Computed values

Al3CuRh2 (P4/mmm) | HSE06 | density of states within about 0.2 eV of the Fermi level: 0.173 states/eV per atom
Nb2CSe2 (R-3m), -1% (0001) biaxial strain | r²SCAN+D3(BJ) (remark: doubtful: the average over energy may be far from the value at the Fermi level itself, and can even change the other way) | density of states within about 0.2 eV of the Fermi level: 0.205 states/eV per atom
VHf2S6 (R-3), at 2 GPa | rev-vdW-DF2 (remark: doubtful) | density of states within about 0.2 eV of the Fermi level: 0.482 states/eV per atom
Sc4Sb3Se (Pmm2) | AM05 | density of states within about 0.2 eV of the Fermi level: 0.432 states/eV per atom
CuMn4V5 (P4/mmm) | PBEsol | density of states within about 0.2 eV of the Fermi level: 0.571 states/eV per atom
TiNi3 (Pmmn) | vdW-DF-cx | density of states within about 0.2 eV of the Fermi level: 0.499 states/eV per atom
Pd2ZrBaSb2 (P-3m1), +3% (0001) biaxial strain | WC | density of states within about 0.2 eV of the Fermi level: 0.578 states/eV per atom
Ba3IrO5 (Immm) | PBEsol | density of states within about 0.2 eV of the Fermi level: 0.312 states/eV per atom
SnU (Pm-3m) | r²SCAN | density of states within about 0.2 eV of the Fermi level: 1.578 states/eV per atom | mean Fermi velocity: 2.328 10⁵ m/s | spin polarisation near the Fermi level: 67.21 % | largest spin moment on one atom: 2.888 μB
Fe2WCSn (P4/mmm), -1% (001) biaxial strain | BLYP | density of states within about 0.2 eV of the Fermi level: 0.596 states/eV per atom | spin polarisation near the Fermi level: -42.66 % | largest spin moment on one atom: 1.851 μB
AgPtF6 (R-3), at 12 GPa | LDA | density of states within about 0.2 eV of the Fermi level: 0.775 states/eV per atom
C54 TiGe2 (Fddd), +1% biaxial strain in the (010) plane | PBEsol | density of states within about 0.2 eV of the Fermi level: 0.370 states/eV per atom | energy relative to the unstrained cell: 3.449 meV/atom | mean in-plane stress, positive in tension: 3.490 GPa
Ni3Ag2Al (C2/m) | LDA (VWN) | density of states within about 0.2 eV of the Fermi level: 0.500 states/eV per atom
Cr6GaGe (Pm-3), +2.4% biaxial strain in the (001) plane | LDA | density of states within about 0.2 eV of the Fermi level: 0.795 states/eV per atom
orthorhombic CuSrO2, -3.6% [001] uniaxial strain, lateral dimensions fixed | WC | density of states within about 0.2 eV of the Fermi level: 0.169 states/eV per atom | energy relative to the unstrained cell: 15.19 meV/atom | uniaxial stress, positive in tension: -10.13 GPa
Cu3Pt4 (R3), uniaxial strain ε = -1.5% along [1-100] | MS-B86bl | density of states within about 0.2 eV of the Fermi level: 0.805 states/eV per atom
Pu2Pt2In (P4/mbm) | HISS (remark: not the ground state) | density of states within about 0.2 eV of the Fermi level: 0.417 states/eV per atom | spin polarisation near the Fermi level: -3.30 % | largest spin moment on one atom: 4.741 μB
Pb2Se3 (R-3c), -0.5% (0001) biaxial strain | TM | density of states within about 0.2 eV of the Fermi level: 0.837 states/eV per atom
ScCr4C4 (I4/m), +1% uniaxial strain along [110] | r²SCAN | density of states within about 0.2 eV of the Fermi level: 0.738 states/eV per atom | energy relative to the unstrained cell: 0.525 meV/atom | uniaxial stress, positive in tension: 1.744 GPa
Ta2Si (I4/mcm), +2.4% uniaxial strain along [110], other dimensions held | vdW-DF3-opt1 | density of states within about 0.2 eV of the Fermi level: 0.585 states/eV per atom | energy relative to the unstrained cell: 10.12 meV/atom | uniaxial stress, positive in tension: 8.342 GPa
NbS2 (R-3m), +4.5% [1-100] uniaxial strain, lateral dimensions fixed | HSE06+D3(BJ) | density of states within about 0.2 eV of the Fermi level: 0.474 states/eV per atom | mean Fermi velocity: 5.686 10⁵ m/s | energy relative to the unstrained cell: 18.75 meV/atom | uniaxial stress, positive in tension: 6.870 GPa
ZnIn2SiO4 (C2/m), +1.5% (001) biaxial strain | r²SCAN | density of states within about 0.2 eV of the Fermi level: 0.021 states/eV per atom | energy relative to the unstrained cell: 5.493 meV/atom | mean in-plane stress, positive in tension: 5.009 GPa
Cu2Ni (Cmcm) | r²SCAN+rVV10 | density of states within about 0.2 eV of the Fermi level: 0.455 states/eV per atom
PtTi2Se2Te4 (P-6m2) | HSE06 | density of states within about 0.2 eV of the Fermi level: 0.224 states/eV per atom
NiPd4Mg5 (P4/mmm) | r²SCAN (remark: doubtful) | density of states within about 0.2 eV of the Fermi level: 0.312 states/eV per atom
Sn4HgSeTe4 (I4mm) | LDA | density of states within about 0.2 eV of the Fermi level: 0.279 states/eV per atom
ordered Sc2Mg0.5Zn0.5Ga (P4/mmm) | r²SCAN-L | density of states within about 0.2 eV of the Fermi level: 0.702 states/eV per atom
CuMo2Al3 (P4/mmm), +1% (001) biaxial strain | r²SCAN+D3(BJ)-ATM | density of states within about 0.2 eV of the Fermi level: 0.509 states/eV per atom | energy relative to the unstrained cell: 2.515 meV/atom | mean in-plane stress, positive in tension: 2.604 GPa
MgTaAu6 (P4/mmm), +2.4% biaxial strain in the (100) plane, other dimensions held | r²SCAN | density of states within about 0.2 eV of the Fermi level: 0.567 states/eV per atom | energy relative to the unstrained cell: 16.53 meV/atom | mean in-plane stress, positive in tension: 5.916 GPa
Mg4LiBa3 (P4/mmm) | r²SCAN | density of states within about 0.2 eV of the Fermi level: 0.857 states/eV per atom
InSnBa2 (Cm), uniaxial strain ε = -1.5% along [100] | LDA | density of states within about 0.2 eV of the Fermi level: 0.715 states/eV per atom | mean Fermi velocity: 3.466 10⁵ m/s
Zn6CAs2 (P-31m), at 10 GPa | PBEsol | density of states within about 0.2 eV of the Fermi level: 0.173 states/eV per atom